Within r2SCAN+rVV10, MgNiIn$_{4}$(100) surface (#140) (spin-restricted) is found to have a work function of 4.0 eV.
ordered Ba$_{0.5}$Ca$_{0.5}$Te$_{2}$ (#125) was studied in DFT-HSE06, where its calculated least direct gap equals 1.58 eV.